DFT results

CHOH on Ru(10-15) precovered with 1.8 ethylbenzene molecules per nm², 1.69 nm² cell, PhEt: ethylbenzene by optB88-vdW//rev-vdW-DF2 (remark: the same calculation in rev-vdW-DF2 missed its lab check on clean surfaces; the clean surface's cell may differ in width) => change in adsorbate binding energy from the clean surface (positive = weakened, negative = strengthened) 0.00 eV
H atom on the mixed Al/Ni-terminated NiAl(110) surface bearing 4.9 Al(CH3)/nm², 1.64 nm² surface supercell by optB88-vdW//rev-vdW-DF2 (remark: the same calculation in rev-vdW-DF2 missed its lab check on clean surfaces; the clean surface's cell may differ in width) => change in adsorbate binding energy from the clean surface (positive = weakened, negative = strengthened) 0.10 eV
Co(CH2CHCH2)(CO)3 adsorbed on (100)-oriented, Co/Si-terminated CoSi after prior adsorption of 6.4 Cl atoms per nm², 1.56 nm² surface supercell by rev-vdW-DF2 (remark: this method missed its lab check on clean surfaces; the surface itself rearranges; the layer rearranges into a higher form than its reference, and a lower one may exist; an adsorbed state may be short-lived) => change in adsorbate binding energy from the clean surface (positive = weakened, negative = strengthened) 1.37 eV
SiH2I2/RhSi(011) (MnP-type, b < a < c setting, Si-terminated) with 12.6 Si/nm² preadsorbed, 1.58 nm² surface supercell by r2SCAN+rVV10//rev-vdW-DF2 (remark: the same calculation in rev-vdW-DF2 missed its lab check on clean surfaces; an adsorbed state may be short-lived; it may split as it lands; the search may have missed a lower arrangement of the layer; it binds differently on the clean surface) => change in adsorbate binding energy from the clean surface (positive = weakened, negative = strengthened) 0.17 eV
adsorbed hydrogen atom on an iridium (111) surface already carrying 1.9 cyclopentadienyl ligands per square nanometer, 1.61 nm² surface supercell by optB88-vdW//rev-vdW-DF2 (remark: the same calculation in rev-vdW-DF2 missed its lab check on clean surfaces; the layer has a lower arrangement that the search missed; the clean surface's cell may differ in width) => change in adsorbate binding energy from the clean surface (positive = weakened, negative = strengthened) -0.02 eV
O adatom on Mo(321) precovered with 1.2 C6H6 per nm², 1.67 nm² surface supercell by rev-vdW-DF2 (remark: this method missed its lab check on clean surfaces; the clean surface's cell may differ in width) => change in adsorbate binding energy from the clean surface (positive = weakened, negative = strengthened) -0.15 eV
Si3H8 adsorbate on the Si-terminated (011) surface of IrSi (axis setting b < a < c) precovered with 7.6 Si atoms per nm², 1.57 nm² surface supercell by rev-vdW-DF2 (remark: this method missed its lab check on clean surfaces; an adsorbed state may be short-lived; it may split as it lands; it binds differently on the clean surface) => change in adsorbate binding energy from the clean surface (positive = weakened, negative = strengthened) 0.00 eV
SiH3SiH2SiH2 adsorbed on a silicon-terminated TaSi2(10-12) slab precovered with 7.9 bromine atoms per nm², 1.53 nm² surface supercell by r2SCAN+rVV10//rev-vdW-DF2 (remark: the same calculation in rev-vdW-DF2 missed its lab check on clean surfaces; the surface itself rearranges; the layer rearranges into a higher form than its reference, and a lower one may exist; an adsorbed state may be short-lived; the layer has a lower arrangement that the search missed; may include a further rebuilding of the surface) => change in adsorbate binding energy from the clean surface (positive = weakened, negative = strengthened) 1.76 eV
RhH(PF3)4 adsorbed on Rh(111) precovered with 5.7 NH per nm², 1.57 nm² cell by optB88-vdW//rev-vdW-DF2 (remark: the same calculation in rev-vdW-DF2 missed its lab check on clean surfaces; an adsorbed state may be short-lived; it binds differently on the clean surface) => change in adsorbate binding energy from the clean surface (positive = weakened, negative = strengthened) 0.18 eV
atomic Cl adsorbed on Si-terminated CoSi2(111) precovered with 4.0 (Cp) per nm², 1.49 nm² surface supercell by optB88-vdW//rev-vdW-DF2 (remark: the same calculation in rev-vdW-DF2 missed its lab check on clean surfaces; the surface itself rearranges; the layer rearranges into a lower form than its reference; the clean surface's cell may differ in width) => change in adsorbate binding energy from the clean surface (positive = weakened, negative = strengthened) -0.20 eV
AlI3* on Al–Sc-terminated Al3Sc(111) with 3.0 preadsorbed Cp groups per nm², 2.03 nm² surface supercell by r2SCAN+rVV10//rev-vdW-DF2 (remark: the same calculation in rev-vdW-DF2 missed its lab check on clean surfaces; an adsorbed state may be short-lived; may include a further rebuilding of the surface; the clean surface's cell may differ in width; it binds differently on the clean surface) => change in adsorbate binding energy from the clean surface (positive = weakened, negative = strengthened) 1.37 eV
AlH3(N(CH3)3) adsorbed on Al-terminated RuAl(100) precovered with 1.9 dmbd per nm², 1.61 nm² cell, dmbd: 2,3-dimethylbutadiene by RPBE//rev-vdW-DF2 (remark: the same calculation in rev-vdW-DF2 missed its lab check on clean surfaces; the clean surface's cell may differ in width) => change in adsorbate binding energy from the clean surface (positive = weakened, negative = strengthened) 0.30 eV
Ni(CH2CHCH2)Cp adsorbed on Ni/Si-terminated NiSi(111) precovered with 2.6 Si per nm², 1.16 nm² surface supercell by optB88-vdW//rev-vdW-DF2 (remark: the same calculation in rev-vdW-DF2 missed its lab check on clean surfaces; it binds differently on the clean surface) => change in adsorbate binding energy from the clean surface (positive = weakened, negative = strengthened) 0.08 eV
Al(CH3)2Cl adsorbed on Al-terminated γ-TiAl(110) precovered with 3.7 CH3CH(CH3)O per nm², 1.37 nm² surface supercell by r2SCAN+rVV10//rev-vdW-DF2 (remark: the same calculation in rev-vdW-DF2 missed its lab check on clean surfaces; an adsorbed state may be short-lived; the search may have missed a lower arrangement of the layer; the slab's lower magnetic state isn't used; it binds differently on the clean surface) => change in adsorbate binding energy from the clean surface (positive = weakened, negative = strengthened) 0.98 eV
SiH3N(CH3)2 adsorbate on a tetragonal WSi2(112) slab with Si termination and a pre-existing Cl adlayer of 8.0 atoms nm⁻², 1.24 nm² surface supercell by RPBE//rev-vdW-DF2 (remark: the same calculation in rev-vdW-DF2 missed its lab check on clean surfaces; the surface itself rearranges; the layer has a lower arrangement that the search missed; may include a further rebuilding of the surface; it binds differently on the clean surface) => change in adsorbate binding energy from the clean surface (positive = weakened, negative = strengthened) 0.51 eV
SiCl4 adsorbed on Ru/Si-terminated CsCl-type RuSi(110) precovered with 16.5 Ru per nm², 0.97 nm² surface supercell by rev-vdW-DF2 (remark: this method missed its lab check on clean surfaces; the program warned about an electronic state; it binds differently on the clean surface) => change in adsorbate binding energy from the clean surface (positive = weakened, negative = strengthened) -0.28 eV
Al(N(CH3)2)3 adsorbed on Al-terminated θ-CuAl2(001) precovered with 2.2 hfac per nm², 1.83 nm² cell, hfac: hexafluoroacetylacetonate by rev-vdW-DF2 (remark: this method missed its lab check on clean surfaces; the surface itself rearranges; the layer rearranges into a higher form than its reference, and a lower one may exist; the layer has a lower arrangement that the search missed; the search may have missed a lower arrangement of the layer; it binds differently on the clean surface) => change in adsorbate binding energy from the clean surface (positive = weakened, negative = strengthened) 1.36 eV
SiHCl3 adsorbed on a silicon-terminated Mo3Si(110) slab precovered with 16.3 oxygen atoms per nm², 1.35 nm² surface supercell by RPBE//rev-vdW-DF2 (remark: the same calculation in rev-vdW-DF2 missed its lab check on clean surfaces; the surface itself rearranges; the layer rearranges into a lower form than its reference; the search may have missed a lower arrangement of the layer; may include a further rebuilding of the surface; it binds differently on the clean surface) => change in adsorbate binding energy from the clean surface (positive = weakened, negative = strengthened) 0.00 eV
Al(C2H5)3 adsorbed on Al/Ir-terminated IrAl(110) precovered with 6.8 Cl per nm², 1.02 nm² cell by rev-vdW-DF2 (remark: this method missed its lab check on clean surfaces; an adsorbed state may be short-lived; it may split as it lands; a bond is so stretched that an adsorbate may be little more than its pieces; it binds differently on the clean surface) => change in adsorbate binding energy from the clean surface (positive = weakened, negative = strengthened) 0.74 eV
Pt(CH2CHCH2)2 adsorbate on the Si-terminated (011) surface of PtSi (axis setting b < a < c) precovered with 15.8 Si atoms per nm², 1.58 nm² surface supercell by RPBE//rev-vdW-DF2 (remark: the same calculation in rev-vdW-DF2 missed its lab check on clean surfaces; the surface itself rearranges; the search may have missed a lower arrangement of the layer; it binds differently on the clean surface) => change in adsorbate binding energy from the clean surface (positive = weakened, negative = strengthened) 0.85 eV
SiH2I2 adsorbed on Si-terminated tetragonal MoSi2(112) precovered with 1.8 C6H6 per nm², 1.65 nm² surface supercell by optB88-vdW//rev-vdW-DF2 (remark: the same calculation in rev-vdW-DF2 missed its lab check on clean surfaces; the clean surface's cell may differ in width) => change in adsorbate binding energy from the clean surface (positive = weakened, negative = strengthened) -0.14 eV
AlH(CH3)2 on Al-terminated Al3Ti(110) with 8.6 preadsorbed CH3 per nm², 1.4 nm² surface supercell by r2SCAN+rVV10//rev-vdW-DF2 (remark: the same calculation in rev-vdW-DF2 missed its lab check on clean surfaces; an adsorbed state may be short-lived; the layer has a lower arrangement that the search missed; the layer is metastable; it binds differently on the clean surface) => change in adsorbate binding energy from the clean surface (positive = weakened, negative = strengthened) 1.13 eV